According to PBEsol, a neutral Si-site vacancy in MoNiSi (space group #216) (24-atom cell) (remark: doubtful) has a M_tot per cell of 2.234 Bohr magnetons.